Computed values

[ωB97M-V/SMD//B3LYP-D4] the second transition state in the aqueous cleavage of the Si-O bond of Si(OH)3-OAs(OH)2 (a cluster model of arsenic-doped oxide) by OH⁻ with N(CH3)4⁺, 3 further explicit waters, etchant at 1 mol/L, its parts already together, associative path; at this point: Si-O breaks: Si-O Wiberg bond order (bond to the leaving group) = 0.26, intrinsic atomic orbital charge on the central Si = 1.86 e, intrinsic atomic orbital charge on the leaving O = -0.97 e
[ωB97M-V/SMD//B3LYP-D4] third intermediate in the aqueous cleavage of the Si-O bond of Si(OH)2-O in the ring Si(OH)2O(SiH2O)3 (a cluster model of SiO2) by HF with HCl, 3 further explicit waters, etchant at 1 mol/L, its parts already together, associative path; at this point: adduct: Si-O Wiberg bond order (bond to the leaving group) = 0.35, intrinsic atomic orbital charge on the central Si = 1.93 e, intrinsic atomic orbital charge on the leaving O = -0.85 e, Si-F Wiberg bond order (new bond) = 0.54